Calculated properties

Within DFT (PBEsol), Na2MgSiTe4 [I-42m] is found to have a volume of 28.3 Å3/atom. MgTiCu4 [Cmmm] was studied in r2SCAN meta-GGA, where its ΔH_f equals -0.08 eV per atom. HfPdGa [P-6m2] was studied in HSE06 hybrid DFT (remark: without LO-TO splitting), where its highest Γ-point phonon frequency equals 227 cm⁻¹. KNa2Au3SbP [R3m] (-0.8% biaxial strain parallel to (0001)) was studied in DFT (PBEsol) (remark: without LO-TO splitting), where its highest Γ-point phonon frequency equals 328 cm⁻¹. Ni2RhAl [P4/mmm] (on the lattice of Pt2RhAl) was studied in HISS, where its lowest optical phonon frequency at Γ (imaginary shown as negative) equals 141.4 cm⁻¹. LiBeAs [P63mc] was studied in DFT (PBEsol), where its incompressibility equals 74 GPa. GaAlSb2 [Pmm2] was studied in r2SCAN meta-GGA (remark: doubtful), where its total (electronic + ionic) dielectric constant equals 13.7. Within optB86b-vdW, B2Al4Sb5As [P3m1] is found to have a ΔH_f of 0.12 eV per atom. Ni8Sn [I4/mmm] (+3% biaxial strain in the (001) plane, other dimensions held) was studied in r2SCAN meta-GGA, where its net magnetic moment μ equals 0.49 μB/atom. ZnAl2ZrN4 [Pm] was studied in HSE06 hybrid DFT, where its volume equals 12.0 Å3/atom. Within DFT (PBEsol), TiSiO4 [F-43m] is found to have an incompressibility of 116 GPa. Within HSE06 hybrid DFT, AlSc2In [Pmmm] is found to have an aggregate shear-wave velocity V_S of 3.417 km/s and a Debye temperature from elastic constants of 408.7 K. HfGa2 [Cmcm] was studied in r2SCAN meta-GGA, where its N(E) within ~0.2 eV of E_F equals 0.462 states/eV per atom. Al4NiZn3 [P4/mmm] was studied in r²SCAN+rVV10, where its theoretical E_gap equals 0.00 eV. Within DFT (PBEsol), KNa2Au3C6 [C2/m] is found to have a volume of 19.8 Å3/atom. Pb3Hg2ZnS6 [P3m1] was studied in DFT (PBEsol), where its volume equals 28.0 Å3/atom.